## MnTi2SbO8 (space group Cmmm)
r2SCAN+U results
magnitude of the Ti quadrupole coupling constant: 18.0 MHz
highest NQR transition frequency for Ti: 3.62 MHz
EFG V_zz (Sb): -6.32 ×10²¹ V/m²
EFG asymmetry parameter η at the Sb site: 0.34
magnitude of the Sb quadrupole coupling constant: 83.0 MHz
highest NQR transition frequency for Sb: 24.4 MHz

## GdNi(SO4)(OH)3 (space group Pnma)
r2SCAN+U results
hole effective mass along the b axis: 5.1 m_e
m_h* along c: 36 m_e
hole effective mass along a: 45 m_e

## Al1 Ni4 Si3 Zr2 (space group P-4m2)
DFT (r2SCAN) results
11 component of the elastic stiffness tensor in Voigt notation: 286 GPa
12 component of the elastic stiffness tensor in Voigt notation: 92.0 GPa
13 component of the elastic stiffness tensor in Voigt notation: 156 GPa
33 component of the elastic stiffness tensor in Voigt notation: 229 GPa
44 component of the elastic stiffness tensor in Voigt notation: 97.3 GPa
66 component of the elastic stiffness tensor in Voigt notation: 77.9 GPa

## Al2 In1 Pd1 Pt2 Zr3 (space group Amm2)
DFT (r2SCAN) results
K_0: 154 GPa

## Ga1 Mg14 Si1 (space group P-6m2)
DFT (r2SCAN) results
mean atomic volume: 21.2 A^3/atom

## C10H16ClN2S4Sb (space group P-1)
r2SCAN+rVV10 results
Sb 5p orbital occupancy per atom: 2.0
centre of gravity of the occupied Sb 5p states with respect to the top of the valence band: -2.99 eV
C 2p orbital occupancy per atom: 2.8
centre of gravity of the occupied C 2p states with respect to the top of the valence band: -5.03 eV
S 3p orbital occupancy per atom: 4.2
centre of gravity of the occupied S 3p states with respect to the top of the valence band: -2.16 eV

## Rb3Ag2PdCl9 (space group P-3m1)
r2SCAN+rVV10 results
4d-projected local density of states at the Fermi level per eV per silver atom: 0.31
4d-projected local density of states at the Fermi level per eV per palladium atom: 0.41
3p-projected local density of states at the Fermi level per eV per chlorine atom: 0.16

## Ba1 La2 Mn3 O9 (space group P-3c1)
r2SCAN+U results
5d-projected local density of states at the Fermi level per eV per barium atom: 0.001
5d-projected local density of states at the Fermi level per eV per lanthanum atom: 0.003
4f-projected local density of states at the Fermi level per eV per lanthanum atom: 0.001
3d-projected local density of states at the Fermi level per eV per manganese atom: 0.16
2p-projected local density of states at the Fermi level per eV per oxygen atom: 0.041

## TaMn3Rh4 (space group P4/mmm)
DFT (r2SCAN) results
imaginary part of the dielectric constant due to interband transitions at 3 eV: 21
imaginary part of the dielectric constant due to interband transitions at 5 eV: 11

## Hf6 In2 Pd1 (space group P-62m)
DFT (r2SCAN) results
magnitude of the In quadrupole coupling constant: 319 MHz
highest NQR transition frequency for In: 53.2 MHz

## Ca3 Ga2 Ge4 (space group C2/m)
DFT (r2SCAN) results
real part of the dielectric function at 633 nm: 14
imaginary part of the dielectric constant at a wavelength of 633 nm: 23

## Na3 O4 Pd1 (space group P2/c)
DFT (r2SCAN) results
mean atomic volume: 11.5 A^3/atom

## Nb2VSn (space group P42/mmc)
DFT (r2SCAN) results
average volume of niobium atoms by Bader partitioning: 17.2 Å^3
average volume of vanadium atoms by Bader partitioning: 14.1 Å^3
average volume of tin atoms by Bader partitioning: 22.8 Å^3

## Mg2Ir2Si (space group P4/mbm)
DFT (r2SCAN) results
volume-specific absorption cross-section σ_abs/V of a small sphere in H₂O (400–700 nm): 20 μm²/μm³
volume-specific absorption cross-section σ_abs/V of a small sphere in H₂O (700–1350 nm): 4.3 μm²/μm³

## As2 Hf7 P2 (space group Imm2)
DFT (r2SCAN) results
minimum Hf–P interatomic distance: 2.60 angstrom
minimum Hf–As interatomic distance: 2.70 angstrom

## Pt3 Rb2 S6 U1 (space group Fmmm)
DFT (r2SCAN) results
ΔH_f: -1.17 eV atom⁻¹